Simulation summary

Compound	Case	Functional	Remark	Boron-11 hyperfine tensor eigenvalue closest to zero [MHz]	Intermediate-magnitude principal value of A(¹¹B) [MHz]	Largest-magnitude principal value of the ¹¹B hyperfine tensor [MHz]	Core-polarization contribution to the ¹¹B isotropic hyperfine coupling constant [MHz]
cubic boron nitride	titanium on the boron site, charge 0, spin 1/2, about D2d symmetry, nucleus: B with 4 N at 1.55 to 1.57 Å, 4.44 Å from the atom with the most spin, mean of 8 alike	HSE06	in a test radical the isotropic part was over 25% off the all-electron value	0.03	0.09	0.88	0.01